First-principles data

1. Tl$_2$Au$_2$P$_2$Se$_6$ [C2/m]: r2SCAN+rVV10 mean electron effective mass 0.30 electron masses
2. ordered CaSe$_{0.5}$S$_{0.5}$ [P4/nmm]: DFT-r2SCAN mean electron effective mass 0.42 electron masses
3. Ge2BrCl3 [C2/m]: r2SCAN+rVV10 mean electron effective mass 0.54 electron masses
4. Ca4P2Te [Fd-3m]: r2SCAN+rVV10 mean electron effective mass 0.68 electron masses